Within r2SCAN+rVV10, a cubic calcium(110)/cubic MgAu(110) stack, lattice match 2 is found to have a work of separation of 1.51 J/m², a shortest distance across of 2.84 Å and a contact potential of -1.27 eV.

Within r2SCAN+rVV10, a cubic Ba₃SnO(100)/bcc vanadium(100) stack is found to have a work of separation of 1.68 J/m², a shortest distance across of 2.73 Å and a contact potential of -0.820 eV.

F-43m GaP(110) on Cc Ga2Se3(010) was studied in r2SCAN+rVV10, where its work of separation equals 1.38 J/m², its shortest distance across equals 2.32 Å and its interface dipole equals 0.527 eV.

Within r2SCAN+rVV10, a tin selenide (100) [Pnma]/orthorhombic CsS(011) stack is found to have a work of separation of 0.303 J/m², a shortest distance across of 3.42 Å and an interface dipole of 1.21 eV.